- RuFeBa2O6 [Fm-3m]: r2SCAN+U (remark: without LO-TO splitting) highest phonon wavenumber at q = 0 (without LO–TO splitting) 711 cm-1
- IOF3 [P212121]: r2SCAN+rVV10 (remark: without LO-TO splitting) highest phonon wavenumber at q = 0 (without LO–TO splitting) 824 cm-1
- Ga2GeSe4 [Cccm]: r²SCAN (remark: has imaginary modes; without LO-TO splitting) highest phonon wavenumber at q = 0 (without LO–TO splitting) 290 cm-1
- SnLa3O6 [R-3]: r²SCAN (remark: has imaginary modes; without LO-TO splitting) highest phonon wavenumber at q = 0 (without LO–TO splitting) 568 cm-1
- MnK3O4 [I-42m]: r2SCAN+U (remark: without LO-TO splitting) highest phonon wavenumber at q = 0 (without LO–TO splitting) 793 cm-1
- Al4Ba [I4/mmm]: r²SCAN (remark: without LO-TO splitting) highest phonon wavenumber at q = 0 (without LO–TO splitting) 331 cm-1
- Li2TeO3 [C2/c]: r2SCAN+rVV10 (remark: without LO-TO splitting) highest phonon wavenumber at q = 0 (without LO–TO splitting) 802 cm-1
- CuP4O11 [P-1]: r²SCAN (remark: without LO-TO splitting) highest phonon wavenumber at q = 0 (without LO–TO splitting) 1371 cm-1